DFT results

hexagonal Ru (space group P6_3/mmc, hexagonal), Al on one Ru site paired with Cl displaced from the center of a second, vacant Ru site, 3.57 Å pair in a 96-site cell, parent sites 3.79 Å apart, 2 host atoms common to both first shells, Cl–Ru coordination number 3; RPBE on rescaled r²SCAN geometries (remark: the same calculation in r2SCAN missed its lab check on indium's pairs in Cu and Ag; may include binding to the vacancy beside Cl; the interaction reaches far, so further shells and periodic images may matter); binding energy Eb (positive values indicate an attractive interaction): -0.055 eV
cubic Mo (space group Im-3m, cubic), Cl on one Mo site paired with F displaced from the center of a second, vacant Mo site, periodic simulation cell of 108 sites; DFT-r2SCAN (remark: this method missed its lab check on indium's pairs in Cu and Ag; may include binding to the vacancy beside F; the two sharing one site, which wasn't tried, may be lower; the interaction reaches far, so further shells and periodic images may matter); maximum binding energy among the configurations examined (attraction positive): 1.824 eV
cubic Cu (space group Fm-3m, cubic), pair of substitutional Zr and F atoms on the Cu sublattice, supercell of 108 sites, pair distance 2.05 Å, ideal sites 2.53 Å apart, 4 shared host neighbours; DFT-r2SCAN (remark: this method missed its lab check on indium's pairs in Cu and Ag; the interaction reaches far, so further shells and periodic images may matter); binding energy Eb (positive values indicate an attractive interaction): 0.987 eV